Computed values

Q: What does PBE0-D3(BJ)//ωB97X-D3(BJ) give for the gas-phase dissociation La(NHMe)3 → La(NHMe)2 + NHMe (remark: not checked against measurements)?
A: The bond dissociation energy D_0 is 3.50 eV.

Task: estimate the B2GP-PLYP-D3(BJ)//ωB97X-D3(BJ) result for the gas-phase dissociation La(NMe2)3 → La(NMe2)2 + NMe2 (remark: not checked against measurements).
Answer: bond dissociation energy D_0 3.42 eV